Task: estimate the HSE06 hybrid DFT result for the (010) surface of orthorhombic Y6In5Ga [Cmmm] (15.6 Å film).
Answer: workfunction 3.82 eV

Task: estimate the r²SCAN+SOC result for the (10-10) surface of hexagonal Sc3Pt2Sn3 [P-62m] (12.8 Å film).
Answer: workfunction 3.90 eV

Q: What does SOGGA give for the (010) surface of orthorhombic Co5NiGa6 [Cmmm] (12.0 Å film)?
A: The workfunction is 4.83 eV.

Task: estimate the GGA-PBEsol result for the (100) surface of tetragonal HfFe4Ge6 [I-42m] (9.1 Å film).
Answer: workfunction 4.41 eV

Q: What does GGA-PBEsol give for the (110) surface of NiBiTe [Pmn21] (12.7 Å film)?
A: The workfunction is 4.44 eV.

Task: estimate the r²SCAN+D3(BJ) result for a nanosheet of hexagonal CaC12 [P6/mmm] (2 layers).
Answer: workfunction 3.50 eV

Q: What does rev-vdW-DF2 give for the (100) surface of monoclinic Pd4AuSn [C2/m] (16.7 Å film)?
A: The workfunction is 4.84 eV.

Q: What does GGA-PBEsol give for the (10-10) surface of trigonal Ba2SrSb2 [P-3m1] (9.9 Å film)?
A: The workfunction is 3.27 eV.

Task: estimate the rVV10 result for a nanosheet of monoclinic In2Ga2Se5Te [Cm] (2 layers) (remark: doubtful).
Answer: workfunction 5.83 eV

Task: estimate the r²SCAN+rVV10 result for the (11-20) surface of NiCo2Ge2 [P-6m2] (3.9 Å film) (remark: not the ground state).
Answer: workfunction 4.81 eV

Q: What does r2SCAN meta-GGA give for the (11-20) surface of trigonal FeCo3Pd2 [P3m1] (7.8 Å film)?
A: The workfunction is 4.41 eV.

Q: What does r2SCAN meta-GGA give for the (110) surface of tetragonal FePt2Au [P4/mmm] (7.8 Å film)?
A: The workfunction is 5.14 eV.

Q: What does r2SCAN meta-GGA give for the (10-10) surface of hexagonal Sc2Se [P6_3/mmc] (9.2 Å film)?
A: The workfunction is 2.77 eV.

Q: What does optB88-vdW give for the (001) surface of tetragonal PtCu2 [I4_1/amd] (22.3 Å film)?
A: The workfunction is 5.28 eV.

Task: estimate the vdW-DF2 result for the (11-20) surface of hexagonal Ti4InSiC2 [P-6m2] (7.7 Å film).
Answer: workfunction 3.87 eV

Task: estimate the GGA-PBEsol result for a (001)-oriented film of Ti2As (about 14 Å thick, with V for the outermost Ti).
Answer: workfunction 3.66 eV

Q: What does GGA-PBEsol give for the (110) surface of RhPdAgIn [F-43m] (6.7 Å film)?
A: The workfunction is 4.79 eV.

Q: What does GGA-PBEsol give for the (100) surface of tetragonal Pd2AuIn2 [P4/mbm] (7.4 Å film)?
A: The workfunction is 4.52 eV.

Task: estimate the GGA-PBEsol result for the (10-10) surface of hexagonal Sc3CoGa3Sn2 [P-62m] (18.0 Å film).
Answer: workfunction 3.94 eV

Q: What does mBEEF give for the (100) surface of orthorhombic SrAuGa2Sn [Imm2] (8.7 Å film)?
A: The workfunction is 3.97 eV.

Q: What does r²SCAN+D3(BJ)+SOC give for the (100) surface of monoclinic AgAl [C2/m] (8.2 Å film)?
A: The workfunction is 4.41 eV.

Task: estimate the r²SCAN+SOC result for the (100) surface of BaPdSn3 [I4mm] (9.8 Å film).
Answer: workfunction 3.76 eV

Q: What does r2SCAN meta-GGA give for the (010) surface of orthorhombic Ga5Ge [Cmmm] (11.9 Å film)?
A: The workfunction is 4.43 eV.

Q: What does DFT-LDA give for the (10-10) surface of Ni5Al [P-62m] (11.2 Å film)?
A: The workfunction is 4.41 eV.

Q: What does HSE06 hybrid DFT give for the (100) surface of tetragonal La3Fe2B2N3 [I4/mmm] (7.3 Å film)?
A: The workfunction is 2.50 eV.

Q: What does r²SCAN+rVV10 give for the (110) surface of Ti4FeRh [P4/mmm] (6.4 Å film)?
A: The workfunction is 4.23 eV.

Q: What does r2SCAN meta-GGA give for a (110) film of LaY3In2 (about 9 Å thick ({10-10} on the underlying hexagonal axes))?
A: The workfunction is 3.44 eV.

Q: What does HSE06 hybrid DFT give for the (0001) surface of rhombohedral Au2Cu3 [R-3m] (14.3 Å film)?
A: The workfunction is 4.43 eV.

Task: estimate the rev-vdW-DF2 result for the (100) surface of tetragonal SrMgGaGe2 [I-4m2] (4.3 Å film).
Answer: workfunction 3.58 eV

Task: estimate the r2SCAN meta-GGA result for the (001) surface of Cr2Rh3Pt4 [C2/m] (15.3 Å film) (remark: not the ground state; doubtful).
Answer: workfunction 4.65 eV

Q: What does DFT-LDA give for the (010) surface of monoclinic LaY5Sb6 [C2/m] (6.5 Å film)?
A: The workfunction is 4.20 eV.

Q: What does r2SCAN meta-GGA give for the (10-10) surface of rhombohedral ScMoO2 [R-3m] (8.7 Å film)?
A: The workfunction is 4.06 eV.